Simulation summary

HfTi (space group Cmcm) | r²SCAN | field gradient Vzz (Hf) 9.89 ×10²¹ V/m² | field gradient's asymmetry (Hf) 0.51 | quadrupole coupling size (Hf) 806 MHz | highest NQR line (Hf) 168 MHz | field gradient Vzz (Ti) -0.67 ×10²¹ V/m² | field gradient's asymmetry (Ti) 0.26